{"compound": "(001)-oriented Bi2NiO6 surface", "space_group": "P42/mnm, #136", "system": "9.8 Å film", "method": "hybrid DFT (HSE06)", "remark": "doubtful", "work function [eV]": 5.8}
{"compound": "(11-20)-oriented In3Pd2 surface", "space_group": "P-3m1, #164", "system": "4.5 Å film", "method": "DFT (PBEsol)", "work function [eV]": 4.5}
{"compound": "(100)-oriented Ga2MgPtSr surface", "space_group": "Imm2, #44", "system": "6.5 Å film", "method": "DFT (PBEsol)", "work function [eV]": 3.5}
{"compound": "(10-10)-oriented Al3Co2PdZr3 surface", "space_group": "P-62m, #189", "system": "12.0 Å film", "method": "DFT (LDA)", "work function [eV]": 4.0}
{"compound": "(100)-oriented AlCu2LaMg surface", "space_group": "I-4m2, #119", "system": "8.3 Å film", "method": "DFT (r2SCAN)", "work function [eV]": 3.4}
{"compound": "(001)-oriented BNi2Pd surface", "space_group": "Cmcm, #63", "system": "6.6 Å film", "method": "DFT (PBEsol)", "work function [eV]": 4.3}
{"compound": "RuB", "space_group": "Immm", "system": "(010) surface, 4.9 Å film", "method": "vdW-DF3-opt2", "work function [eV]": 5.7}
{"compound": "(110)-oriented Ir3Rh5 surface", "space_group": "P4/mmm, #123", "system": "9.5 Å film", "method": "DFT (PBEsol)", "work function [eV]": 5.4}
{"compound": "Cl3INV", "system": "sulfur at the chlorine position (site 3 of 3) in a sheet, 16.7% S", "method": "DFT (LDA)", "remark": "doubtful", "work function [eV]": 6.5}
{"compound": "Au2In6Sn", "space_group": "P-3m1", "system": "(10-10) surface, 4.0 Å film", "method": "DFT (r2SCAN)", "work function [eV]": 4.0}
{"compound": "Ti2GaGe3", "system": "(010) film, about 11 Å thick (on the ordered crystal's own axes), with Nb for the outermost Ti", "method": "hybrid DFT (HSE06)", "work function [eV]": 4.5}
{"compound": "(10-10)-oriented Al3Nb2Rh surface", "space_group": "P63/mmc, #194", "system": "13.5 Å film", "method": "MS0", "work function [eV]": 3.9}
{"compound": "Sc3RhAl3Si2", "space_group": "P-62m", "system": "(10-10) surface, 22.8 Å film", "method": "DFT (PBEsol)", "work function [eV]": 3.5}
{"compound": "(110)-oriented Pt4W surface", "space_group": "I4/m, #87", "system": "8.8 Å film", "method": "optB86b-vdW", "work function [eV]": 5.2}
{"compound": "Hf2Se6Ta", "space_group": "C2/m, #12", "system": "2D form, 2 layers", "method": "r²SCAN+D3(BJ)", "remark": "doubtful", "work function [eV]": 5.0}
{"compound": "Mg8Bi", "space_group": "I4/mmm", "system": "(100) surface, 4.9 Å film", "method": "MS-PBEl", "work function [eV]": 3.4}
{"compound": "(110)-oriented Ga4Ir5Nb surface", "space_group": "P4/mmm, #123", "system": "6.2 Å film", "method": "DFT (PBEsol)", "work function [eV]": 4.9}
{"compound": "(100)-oriented HfNiRhZn surface", "space_group": "I-4m2, #119", "system": "6.0 Å film", "method": "TASK", "work function [eV]": 3.8}
{"compound": "(001)-oriented Ag2CuIn4 surface", "space_group": "C2/m, #12", "system": "16.2 Å film", "method": "r²SCAN+rVV10+SOC", "work function [eV]": 4.2}
{"compound": "(110)-oriented Te2Zr surface", "space_group": "C2/m, #12", "system": "10.7 Å film", "method": "DFT (PBEsol)", "work function [eV]": 4.4}
{"compound": "(110)-oriented Rh5SrY4 surface", "space_group": "P4/mmm, #123", "system": "4.8 Å film", "method": "DFT (PBEsol)", "work function [eV]": 3.2}
{"compound": "(11-20)-oriented BaGaPdSr surface", "space_group": "R3m, #160", "system": "4.4 Å film", "method": "hybrid DFT (HSE06)", "work function [eV]": 2.6}
{"compound": "MgHf2Ni4Al", "space_group": "P-3m1", "system": "(10-10) surface, 7.1 Å film", "method": "DFT (PBEsol)", "work function [eV]": 4.0}
{"compound": "(10-10)-oriented Al3Ga2PtSc3 surface", "space_group": "P-62m, #189", "system": "5.8 Å film", "method": "hybrid DFT (HSE06)", "work function [eV]": 3.7}